Computed values

As measured, SnO2 (P42/mnm) has an electron affinity of 4.45 eV. We ran PW91 on a (1 0 0) slab of rutile SnO₂ [P4₂/mnm] (d_slab = 7.2 Å) and found that its electron affinity χ is 6.33 eV. We ran GGA-PBEsol on a Te_{As} center (site 2 of 2) in orthorhombic Al₆As₄SbP [C222] (25% Te-doped) and found that its computed largest E_g near the Fermi energy is 0.746 eV and its computed energy gap between occupied and unoccupied states is 0.000 eV. When PbNCSCl [P21/m] is calculated with DFT-LDA, the effective mass of electrons is 0.88 m₀. As measured, CrAs (Pnma) has an ordered moment of 1.7 μB (MnP type, for Cr, double-helical magnetic order). We ran r²SCAN on CrAs [Pnma] and found that its density of states N(E) averaged over approximately E_F ± 0.4 eV is 0.440 states/eV per atom, its spin polarization near E_F is 45.75 % and its highest spin moment of any atom is 3.102 μB.